Simulation summary

1. ferroelectric Pca2_1 Hf0.5Zr0.5O2(001) film sandwiched between W(110) electrodes under short-circuit conditions, 8 cation planes thick, ordered alloy, bcc W strained to fit the film, abrupt single-domain model, polarization counted from cubic fluorite, with Ti in place of all the outermost cations at its top interface, polarized toward the top interface, at the interface that the polarization points away from: r²SCAN+rVV10 (remark: not checked against measurements) interfacial separation (outermost film cations to first electrode plane) 2.81 Å, first-layer buckling of the electrode 0.22 Å, Bader charge summed over the near half of the electrode, per interface area 3.26 e/nm², mean Bader charge q_Bader of the film's outermost O -1.25 e, maximum vertical offset Δz of the film's O from its outermost cations (positive toward the electrode) 1.50 Å